DFT results

Formula & Space group & System & Functional & Remark & log10 of the vacancy-to-host-atom ratio at which half of the hydrogen is trapped at 100 °C & log10 of the vacancy-to-host-atom ratio at which half of the hydrogen is trapped at 400 °C & log10 of the vacancy-to-host-atom ratio at which half of the hydrogen is trapped at 800 °C \\
\hline
TaC & Fm-3m & H trapped at a vacancy of Ta & r2SCAN & not checked against measurements & -25.4 & -14.3 & -9.2 \\
ZrB₂ (zirconium boride) & P6/mmm, No. 191 & H bound to the Zr vacancy & PBEsol on rescaled r2SCAN geometries & not checked against measurements & -17.9 & -10.4 & -6.9 \\
Ti₂AlN (titanium aluminum nitride) & P6₃/mmc, No. 194 & H bound to the N vacancy & r2SCAN & not checked against measurements & -13.4 & -7.5 & -4.7 \\
VSi2 & P6222 & H trapped at a vacancy of V & r2SCAN & not checked against measurements & -7.5 & -4.5 & -3.2 \\
ScAl & Pm-3m & H trapped at a vacancy of Al & r2SCAN+rVV10 on rescaled r2SCAN geometries & not checked against measurements & -9.5 & -5.5 & -3.6 \\
NbN (niobium nitride) & P6̄m2, No. 187 & H bound to the Nb vacancy & PBEsol on rescaled r2SCAN geometries & not checked against measurements & -11.6 & -6.8 & -4.5 \\
TiSi₂ (titanium silicide) & Cmcm, No. 63 & H bound to the Si vacancy, the lowest of the inequivalent Si sites & r2SCAN & not checked against measurements & -14.9 & -8.5 & -5.5 \\
RuSi & Pm-3m & H trapped at a vacancy of Si & r2SCAN+rVV10 on rescaled r2SCAN geometries & not checked against measurements & -18.4 & -10.4 & -6.8 \\